First-principles data

According to r²SCAN, Zr3O2 (space group Cmc21, #36) has a magnetic moment per atom of 0.00 μ_B/atom.
At the r²SCAN level, BaAuInO4 (space group C2/c, #15) shows an average volume per atom of 16.1 Å³/atom.
At the r2SCAN+rVV10 level, the (201) face of ruthenium diselenide (space group Pa-3, #205) shows a γ_surf of 1.64 J m⁻².
At the r2SCAN+rVV10 level, MgSO3·5H2O (space group Cm, #8) shows an average volume per atom of 10.0 Å³/atom.
According to r2SCAN+rVV10, Ge2Te (space group P-3m1) has a formation energy of -0.03 eV per atom.
According to r²SCAN, Ba2Mg3O5 (space group Immm) has a mass per unit volume of 5.09 g cm⁻³, a decomposition energy (negative if stable) of 149 meV/atom and an atomization energy per atom of 5.08 eV per atom.
According to r2SCAN+rVV10, Fe8Ge (space group R-3) has a calculated bandgap energy of 0.00 eV.
At the r²SCAN level, TiMoN2 (space group P63/mmc, #194) shows an average volume per atom of 9.8 Å³/atom.
According to r2SCAN+U, Ba4Ni5Si4O20 (space group C2/m, #12) has a formation energy of -2.36 eV per atom.
At the r2SCAN+U level, Li10MnO6 (space group Pc, #7) shows a formation energy of -1.98 eV per atom.
At the r²SCAN level, GaTa3N6 (space group C2, #5) shows a formation energy of -0.98 eV per atom.
According to r2SCAN+DMFT at 600 K with a fixed double counting, VCr3Al2 (space group P-3m1, #164) (double counting: fixed, bands: r2scan, kelvin: 600) has a DMFT magnetic-ion character of the band-edge states (lesser of the two edge values, 0 if there is no gap or a broad band defines it) of 0.00 %.